Calculated properties

formula	space group	system	functional	remark	γ_surf [J m-2]	experiment
GaAl2Sb3(010) surface	Cc	13.0 Å film	PBEsol	-	0.59	-
Pt2NiAg	R-3m	(11-20) surface, 5.5 Å film	HSE06	doubtful: it includes the strain energy of another functional's geometry	1.68	-
Ti2NbZn3(110) surface	P4/mmm	6.0 Å film	LDA	doubtful: it includes the strain energy of another functional's geometry	2.16	-
Sc5Ag4Zn(110) surface	P4/mmm	4.8 Å film	r2SCAN+D3(BJ)	doubtful: it includes the strain energy of another functional's geometry	1.53	-
Sc3Se2S(001) surface	Immm	5.7 Å film	r2SCAN+SOC	-	0.79	-
Ni5Ga2Si(100) surface	I4/mmm	9.1 Å film	HSE06	doubtful: it includes the strain energy of another functional's geometry	1.65	-
anatase titanium dioxide(101) surface	I41/amd	10.5 Å film	HSE06	-	0.56	TiO2 (anatase, I41/amd): mean surface energy 0.74 J/m² (anhydrous surface)
FeCo4Ni(11-20) surface	P3m1	7.4 Å film	r2SCAN	doubtful: the cells may differ in a second way, such as a distortion that only some of them made, so their differences needn't come from the stated change	2.34	-
ordered PbS0.75Se0.25(010) surface	P21/m	8.4 Å film	LDA	doubtful: it includes the strain energy of another functional's geometry	0.41	-
MgRhSi2	Cmcm	(010) surface, 4.5 Å film	LDA	doubtful: it includes the strain energy of another functional's geometry	1.56	-
RuRhPtAl3	Amm2	(010) surface, 4.2 Å film	r2SCAN	-	2.23	-
Ba3NF3(010) surface	P21/m	6.0 Å film	HSE06	-	0.49	-
CsLiCdO2	P-1	(010) surface, 22.5 Å film	SevenNet-l3i5 (machine-learned potential)	-	0.39	-
FeSi	Pm-3m	(110) surface, 9.7 Å film	rMS-RPBEl	doubtful: it includes the strain energy of another functional's geometry	1.99	-
Cd5S4Te	I-4m2	(100) surface, 8.5 Å film	HSE06	-	0.33	-
ScNbGe	I4/mmm	(001) surface, 22.2 Å film	r2SCAN+SOC	-	1.02	-
Nb2VSe4(010) surface	C2/m	3.4 Å film	MACE-MPA-0 (machine-learned potential)	not the ground state	0.60	-
Pt5Ni(10-10) surface	P-62m	4.1 Å film	PBEsol	-	2.33	-
LaAg2Sn	P63/mmc	(11-20) surface, 11.9 Å film	PBEsol	-	1.00	-
Hf3NbCN2(010) surface	Imm2	6.8 Å film	PET-MAD-S 1.6 (machine-learned potential)	-	1.81	-
Nb2Co2In(100) surface	P4/mbm	3.5 Å film	HSE06	doubtful: it includes the strain energy of another functional's geometry	1.47	-
CrSi2 (chromium disilicide)	Fddd	(001) slab, 10.5 Å film	PBEsol	-	1.97	-
ordered Hf0.5Zr0.5NbSi(100) surface	I4mm	7.6 Å film	vdW-DF3-opt1	doubtful: it includes the strain energy of another functional's geometry	2.64	-
Zr2N(10-10) surface	P-3m1	5.6 Å film	HSE06	doubtful: it includes the strain energy of another functional's geometry	2.42	-